DFT results

Ru(0001) with one fcc-bound H atom per top-layer Ru atom, reacted Mo(NMe2)4 (turned into C8H25MoN4 (with H from the slab, on Ru)), adsorbed at an areal density of 0.99/nm² by r²SCAN on r²SCAN+rVV10 geometries (remark: other products may be lower) → work function Φ of the adsorbate/substrate system 2.97 eV
uncovered (111) face of iridium, intact adsorbed EtCOOH, adsorbed at an areal density of 0.98/nm² by r²SCAN on r²SCAN+rVV10 geometries → work function Φ of the adsorbate/substrate system 4.48 eV
0.5 ML O(3-fold hollow)/Mo(110)-(2×1), intact adsorbed HfF4, adsorbed at an areal density of 0.89/nm² by r²SCAN on r²SCAN+rVV10 geometries → work function Φ of the adsorbate/substrate system 5.71 eV